First-principles data

Calculations on interstitial H in amorphous In-Hf-Zn oxide (In:Hf:Zn = 3:1:2) (145-atom sample no. 1) with r2SCAN + transition-state theory (remark: a learned potential made the glass; the activation energy is too high, to judge by measurements on In-Ga-Zn oxides) yield an activation energy of diffusion for the defect in the +1 charge state, 100–400 °C of 1.08 eV and a log10 of the diffusion pre-exponential factor D<sub>0</sub> in cm²/s, charge state +1, 100 to 400 °C of -1.9.